r2SCAN+D3(BJ) run on Al2Mo5 intermetallic in R-3m, #166 finished: density of states within about 0.4 eV of the Fermi level = 0.768 states/eV per atom
PBEsol run on Nb2TaV2Al in C2/m finished: density of states within about 0.4 eV of the Fermi level = 1.013 states/eV per atom, energy of mixing from Nb2V3Al and Nb2Ta3Al in the R-3m structure = -3.099 meV/atom
r²SCAN run on HfMoCr4 intermetallic in F-43m, #216, Na dopant on a Hf site, 1-in-4 replacement finished: density of states within about 0.4 eV of the Fermi level = 0.738 states/eV per atom
LDA run on ordered ScSe0.8S0.2 in Immm, #71, neutral vacant Se site (site 2 of 2), supercell size: 30 atoms finished: density of states within about 0.4 eV of the Fermi level = 0.649 states/eV per atom
HSE06+D3(BJ) run on Ta2Sn3Se10 (tantalum tin selenide) in P-1, #2, neutral vacant Se site (site 2 of 5), supercell size: 30 atoms (remark: doubtful: the average over energy may be far from the value at the Fermi level itself, and can even change the other way) finished: density of states within about 0.4 eV of the Fermi level = 0.116 states/eV per atom
r2SCAN+SOC run on NbSnS2Se2 in P-3m1, #164, Bi dopant on a Sn site, 1-in-4 replacement finished: density of states within about 0.4 eV of the Fermi level = 0.373 states/eV per atom
LDA run on ordered PtS0.5Se0.75Te0.75 in Cm, #8 finished: density of states within about 0.4 eV of the Fermi level = 0.349 states/eV per atom
r²SCAN run on iron digermanide (FeGe2) in I4/mcm, #140 finished: density of states within about 0.4 eV of the Fermi level = 0.400 states/eV per atom, spin polarisation near the Fermi level = -5.74 %, largest spin moment on one atom = 2.006 μB [observed: ordered moment = 1 μB (for Fe, 4.2 K, approximate)]
r²SCAN run on CrCu7 intermetallic in Fm-3m, #225, Zn dopant on a Cu site (next to 2 Cr and 10 Cu), 1-in-28 replacement finished: density of states within about 0.4 eV of the Fermi level = 0.310 states/eV per atom, spin polarisation near the Fermi level = -10.21 %, net spin moment of the cell = 16.71 μB, largest spin moment on one atom = 3.558 μB
PBEsol run on Ti2W3C2N3 in P3m1, #156, neutral vacant W site (site 2 of 3), supercell size: 40 atoms (remark: doubtful: the average over energy may be far from the value at the Fermi level itself, and can even change the other way) finished: density of states within about 0.4 eV of the Fermi level = 0.404 states/eV per atom
PBEsol run on ZrTa3C4 (zirconium tantalum carbide) in R-3m, #166, neutral vacant Ta site (site 2 of 2), supercell size: 32 atoms finished: density of states within about 0.4 eV of the Fermi level = 0.253 states/eV per atom
GFN1-xTB (tight binding) run on Si7C3 in I-4m2, #119, neutral vacant Si site (site 2 of 4), supercell size: 50 atoms finished: density of states within about 0.4 eV of the Fermi level = 0.047 states/eV per atom
PBEsol run on TiSbTe in C2/m, #12, neutral Sb-on-Ti antisite, supercell size: 30 atoms finished: density of states within about 0.4 eV of the Fermi level = 0.389 states/eV per atom
PBEsol run on NbAu2 in P6/mmm, Ag substituting for Nb, 1 in 9 finished: density of states within about 0.4 eV of the Fermi level = 0.402 states/eV per atom
r2SCAN+rVV10 run on CoAuSn6 in R-3, Fe substituting for Co, 1 in 4 (remark: doubtful) finished: density of states within about 0.4 eV of the Fermi level = 0.465 states/eV per atom
PBEsol run on Au3Ag5In4 intermetallic in P3m1, #156 finished: density of states within about 0.4 eV of the Fermi level = 0.304 states/eV per atom
OFR2 run on Sb6SeS5 in P1, #1 (remark: doubtful) finished: density of states within about 0.4 eV of the Fermi level = 0.141 states/eV per atom
BEEF-vdW run on USiS in P4/nmm finished: density of states within about 0.4 eV of the Fermi level = 1.477 states/eV per atom, spin polarisation near the Fermi level = 64.37 %, largest spin moment on one atom = 1.770 μB
r2SCAN+rVV10 run on vanadium ditelluride (VTe2) in P-3m1, #164, Ti dopant on a vanadium site, 1-in-9 replacement finished: density of states within about 0.4 eV of the Fermi level = 0.605 states/eV per atom, spin polarisation near the Fermi level = 62.82 %, net spin moment of the cell = 11.1 μB, largest spin moment on one atom = 1.704 μB
vdW-DF-C09 run on BaCu2Si (barium copper silicide) in R-3m, #166, Ni dopant on a Cu site, 1-in-16 replacement finished: density of states within about 0.4 eV of the Fermi level = 0.459 states/eV per atom
HSE06 run on Y5SiSe4 in I4/m finished: density of states within about 0.4 eV of the Fermi level = 0.359 states/eV per atom
HISS run on Hf5Si4 (hafnium silicide) in P4_12_12, #92, Sb dopant on a Si site (site 1 of 2), 1-in-16 replacement finished: density of states within about 0.4 eV of the Fermi level = 0.383 states/eV per atom
r2SCAN+rVV10 run on NbVP (niobium vanadium phosphide) in P31m, #157, W dopant on a vanadium site, 1-in-9 replacement finished: density of states within about 0.4 eV of the Fermi level = 0.513 states/eV per atom
HSE06 run on Pd5CuSn2 intermetallic in Pbam, #55, neutral vacant Pd site (site 1 of 3), supercell size: 32 atoms finished: density of states within about 0.4 eV of the Fermi level = 0.298 states/eV per atom
v2-sregTM run on CaFeIrP2 (calcium iron iridium phosphide) in I-4m2, #119 finished: density of states within about 0.4 eV of the Fermi level = 0.390 states/eV per atom
rMS-RPBEl run on Cu3Sn intermetallic in P6_3/mmc, #194, Ti dopant on a Sn site, 1-in-6 replacement finished: density of states within about 0.4 eV of the Fermi level = 0.347 states/eV per atom
r²SCAN run on MoRuCoAl9 intermetallic in R3, #146, Ni dopant on a Co site, 1-in-4 replacement finished: density of states within about 0.4 eV of the Fermi level = 0.269 states/eV per atom, spin polarisation near the Fermi level = -20.10 %, largest spin moment on one atom = 1.312 μB
r²SCAN run on cubic titanium trialuminide, Mg dopant on a Ti site, 1-in-8 replacement finished: density of states within about 0.4 eV of the Fermi level = 0.496 states/eV per atom
r²SCAN run on SrCu intermetallic in Pnma, #62, La dopant on a Sr site (7-fold site), 1-in-16 replacement finished: density of states within about 0.4 eV of the Fermi level = 0.569 states/eV per atom
r2SCAN+rVV10 run on SnGeTe3 in P-31m, #162, neutral vacant Sn site, supercell size: 30 atoms finished: density of states within about 0.4 eV of the Fermi level = 0.348 states/eV per atom
vdW-DF2 run on SrMg2Zn9 intermetallic in C2/m, #12, neutral vacant Zn site (site 1 of 3), supercell size: 36 atoms finished: density of states within about 0.4 eV of the Fermi level = 0.268 states/eV per atom
r²SCAN run on HfAlC2 (hafnium aluminum carbide) in P4/mmm, #123 finished: density of states within about 0.4 eV of the Fermi level = 0.516 states/eV per atom